| Compound | Space group | System | Theory | Remark | Result |
|---|---|---|---|---|---|
| F-43m 3C-SiC with Cd impurities filling 3.12% of the C sites (N_Cd = 1.5×10²¹ cm⁻³) | - | periodic array of neutral dopants, at the undoped r2SCAN lattice, no spin-orbit coupling | HSE06 on r2SCAN geometries | not checked against measurements; one dopant per cell can't show mixed charge states | number of delocalized host-band carriers per dopant atom 0.00 |
| amorphous HfO2 with 6.7 F per nm² | - | Hf atom (bonded to 4 N, and to F of the surface) of intact adsorbed Hf(NMe2)4, coverage 0.84 per nm² | HSE06 ΔSCF on r2SCAN+rVV10 geometries | not checked against measurements; one small patch, and a learned potential made the glass; the surface is metastable, as it has a lower form; less sure for a transition metal in a compound | shift of the Hf 4f7/2 core-electron binding energy (CEBE) from that of Hf bonded to 4 N in an isolated Hf(NMe2)4 molecule 1.51 eV |
| wurtzite AlN with 8.33% Ca and 8.33% Hf on the cation sublattice | - | (0001) film at 0% biaxial strain, one quasi-random Al40Ca4Hf4N48 cell, uniform polarization reversal through the layered hexagonal structure | DFT (PBEsol) | not checked against measurements | polarization switching barrier 321.9 meV per formula unit; total energy change on polarization reversal with the dopant configuration frozen 14.9 meV per formula unit; c-axis spontaneous polarization, half the polarization change on switching 121.5 μC cm⁻² |
| TiF3-NH2 + OH⁻ reaction in water (Ti–N cleavage, cluster model of an oxidized Ti nitride surface) | - | 3 further explicit waters, etchant at 1 mol/L, hydrolysis | B3LYP-D4/C-PCM | this method missed its lab check; the metal has fewer neighbors than in many solids, so may react far more easily than its film; the metal may hold too few waters; ωB97M-V's barriers on metals are below measured ones | Gibbs energy change at 25 °C on going from the structure at the foot of the ωB97M-V barrier to the one at its top 32.2 kJ mol⁻¹ |
| α-cristobalite SiO2(101) surface with 4.9 single silanol groups per nm² | - | band of the O-H stretch of hydrogen-bonded OH2 bonded to Y (one mode per cell) at the reacting site before the step Y-O-H* + HfCl4 → Y-O-HfCl3* + HCl (earlier: YCp3 binds at O-H and loses Cp as CpH, then H2O replaces the grafted group's Cp with OH, releasing CpH (twice)), 1.6 nm² cell | DFT (PBEsol) | not checked against measurements; one OH had gained or lost an atom beforehand, which the equation doesn't show; rough, from few k-points | IIR per cell (in-plane, x + y) 890 km/mol |
| nitrogen-doped polar orthorhombic HfO2 (space group Pca2_1), N on 3.12% of anion sites, compensating V_O on 1.56% of O sites | - | (001) film at 0% biaxial strain, Hf32O61N2 cell, single domain, axis 1 the long one and 3 along the polarization as counted from fluorite | DFT (r2SCAN) | not checked against measurements | C11 392 GPa; C22 411 GPa; C33 418 GPa; C23 136 GPa; C13 115 GPa; C12 150 GPa |
| tetragonal Nb4N3 | I4/mmm | Au_i defect | RPBE on r2SCAN geometries | not checked against measurements | dissolution energy of Au, referenced to bulk Au 5.08 eV |
| monoclinic ZrO2 | P21/c | Cl_O–Si_Zr complex, charge 0, spin 1/2, on the O site with 3 Zr at a mean 2.09 Å, about C1 symmetry, nucleus: Zr with 7 O at 2.05 to 2.31 Å, 3.3 Å from the atom with the most spin | r2SCAN on HSE06 geometries | this charge is never the stable one | Voronoi spin population of the atom 0.044 electrons |
| 4H-SiC with SiO2 films on its polar faces | - | O atom (bonded to 3 Si at 1.80 to 1.90 Å; 2.6 Å from the defect's centre; 0.4 Å into the 4H-SiC from the interface at the C face (000-1) of 4H-SiC) at a Si vacancy (charge +1; spin moment 1 μB; 1.4 Å into the 4H-SiC from the interface at the C face (000-1) of 4H-SiC) in a stack | r2SCAN ΔSCF on HSE06 geometries | atoms' shifts narrowly missed their lab check; one small model of the interface; the mean of any spin-split line; atoms move off their sites; includes this model's interface dipole | oxygen 1s binding energy minus its average over the interior of the amorphous SiO2 lacking the defect 1.52 eV |
| amorphous In-Ga-Zn-O (In:Ga:Zn = 1:4:1) | - | O atom (bonded to 2 In, 1 Ga and 1 Zn; 3.75 Å from the defect) at interstitial H (charge -1; as H on metal; nearest metals Ga at 1.6 Å, Zn at 1.8 Å, Ga at 2.8 Å, Ga at 2.9 Å and In at 3.1 Å) | LAK on r2SCAN geometries | such values missed their lab check; a learned potential made the glass; usually not the lowest form at this charge; includes a lasting rearrangement of the glass | NQCC C_Q for ¹⁷O -2.47 MHz |
| gas-phase reaction TaClF4 + HCl → TaCl2F3 + HF | - | - | ωB97X-D3(BJ) | - | Ta–F interatomic distance for the bond that reacts in the first reactant 1.85 Å; Mayer bond order (MBO) of the reactive Ta–F bond in the first reactant 1.08; atomic charge of Ta in the first reactant from Hirshfeld population analysis 0.93 e; reacting H-Cl bond distance in reactant 2 1.28 Å; Mayer bond order of the reacting H-Cl bond in the second reactant 0.99 |
| diamond-cubic Ge | Fd-3m | Bi_Ge–v_Ge complex, in its lowest form at each charge | hybrid DFT (HSE06) | the spin is unsure | (0/1-) CTL above the VBM 0.17 eV; pressure coefficient of ε(0/-1) − EV -6 meV/GPa; shift per unit pressure of the (0/-1) trap depth measured from the conduction band edge, EC − ET 57 meV/GPa |
| 4H-SiC | - | Be_Si–O_i complex, 4H polytype, charge -1, Cs symmetry | PBEsol at r2SCAN's lattice | - | d(O–C) at the defect 1.360 Å; d(Be–O) at the defect 1.758 Å |
| amorphous ternary oxide containing indium and zinc in a mole ratio of 1 to 2 | - | Zn atom (bonded to 4 O; to 5 O without the defect; 3.57 Å from the defect) at an O vacancy with one H 2.6 Å away (charge -1; as H on metal; the missing O was bonded to 2 In and 1 Zn; the metals nearest to the vacant site are Zn at 1.7 Å, In at 1.7 Å, In at 1.9 Å, In at 3.2 Å and Zn at 3.7 Å) | DFT (r2SCAN) | such values missed their lab check; a learned potential made the glass; metals trap two of the electrons, and in HSE06 such forms are almost never as stable as charge +1 | ⁶⁷Zn quadrupolar coupling constant C_Q -16.7 MHz; electric field gradient asymmetry parameter 0.44 |
| amorphous ternary oxide containing gallium and zinc in a mole ratio of 5 to 1 | - | O atom (bonded to 2 Ga and 1 Zn; 2.73 Å from the defect) at interstitial H (charge -1; as H on metal; nearest metals Zn at 1.6 Å, Ga at 1.8 Å, Ga at 2.7 Å, Ga at 2.8 Å and Ga at 2.8 Å) | LAK on r2SCAN geometries | such values missed their lab check; a learned potential made the glass; usually not the lowest form at this charge | NQCC C_Q for ¹⁷O 5.36 MHz |
| SiCl2I adsorbed on CoSi2(110) exposing both Co and Si atoms | - | - | r2SCAN+rVV10//rev-vdW-DF2 | the same calculation in rev-vdW-DF2 missed its lab check; some starts fell apart, so it may be short-lived | ΔE_form (ref. HCl(g), SiH4(g), HI(g), H2(g)) -4.08 eV |
| entrance-channel complex of the gas-phase Al(CH3O)(CH3)Cl + CH3OH → Al(CH3O)2Cl + CH4 protolysis | - | singlet | r2SCAN-D4//ωB97X-D3(BJ) | not checked against measurements | 298 K enthalpy referenced to the isolated reactants -97.8 kJ mol⁻¹ |
| monoclinic ordered Ga0.125Al0.875N | Cm | C_N defect, an ordered alloy, on the 2a site with 3 Al + 1 Ga neighbours at a mean 1.91 Å | DD-RSH-CAM | this method missed its lab check | (3+/1+) CTL above the VBM 0.84 eV; (3+/1+) CTL below the CBM 5.15 eV |
| gas-phase reaction In(NMe2)(OiPr)2 → In(OiPr)2 + NMe2 | - | - | a collision-limit estimate on CCSD(T)//PBE0-D3(BJ) | not checked against measurements | log10 of an upper bound on the high-pressure rate constant in s⁻¹ at 300 °C -1.7; log10 of an upper bound on the high-pressure rate constant in s⁻¹ at 400 °C 1.4 |
| transformation of surface-bound Hf(NH3)F into surface-bound Hf(NH2)(HF) on the hafnium/nitrogen-terminated (100) face of HfN | - | - | harmonic transition-state theory on RPBE//rev-vdW-DF2 | probably too high; no saddle, and the path may rise further; a reactant or product has no intact minimum | base-10 logarithm of the forward reaction rate constant in s⁻¹ at 200 °C -7.6; base-10 logarithm of the forward reaction rate constant in s⁻¹ at 300 °C -3.7; base-10 logarithm of the forward reaction rate constant in s⁻¹ at 400 °C -0.9 |
| wurtzite AlN | - | Sb_N defect, charge +1, spin 1/2, about C3v symmetry, nucleus: Al with 4 N at 1.87 to 2.12 Å, 1 Sb at 2.55 Å and 3 Al at 2.61 Å, 2.55 Å from the atom with the most spin | r2SCAN on HSE06 geometries | the isotropic part lacks core polarization | a_iso(²⁷Al) -25.6 MHz; ²⁷Al dipolar hyperfine coupling b (A∥ = a_iso + 2b) 8.23 MHz |
| Zn transport along the Σ5 (001) twist grain boundary in fcc Cu | - | - | RPBE | the same calculation in r2SCAN missed its lab check | Q ∥ [310] (incl. any defect formation) 0.75 eV; Q ∥ [-130] (incl. any defect formation) 0.74 eV; change in diffusion activation energy from bulk to boundary (direction of lowest activation energy) -0.90 eV; Qgb,min − Q_bulk + E_seg -1.01 eV |
| ordered Hf0.5Zr0.5O2 | Pc | Co_Hf defect, polar orthorhombic phase, Hf and Zr in alternate (001) planes, charge -2, spin 3/2, about C1 symmetry, nucleus: O with 2 Zr at 1.98 to 2.08 Å and 1 Co at 2.13 Å, 2.13 Å from the atom with the most spin, mean of 2 alike | DD-PBE0 on HSE06 geometries | - | isotropic part of the ¹⁷O hyperfine tensor -10.8 MHz; anisotropic ¹⁷O hyperfine coupling constant b (A∥ = a + 2b) -2.35 MHz; ¹⁷O CQ 1.35 MHz; Voronoi spin population of the atom 0.035 electrons |
| reaction MoCp(CO)2(NO)* → MoCp(CO)(NO)* + CO* on Mo(111) | - | - | harmonic transition-state theory on rev-vdW-DF2 | this method missed its lab check on barriers; an adsorbate's ring lies on the surface, and has nearly left its metal; it probably has a faster way to split | base-10 logarithm of the forward reaction rate constant in s⁻¹ at 200 °C 11.9; base-10 logarithm of the forward reaction rate constant in s⁻¹ at 300 °C 12.2; base-10 logarithm of the forward reaction rate constant in s⁻¹ at 400 °C 12.3 |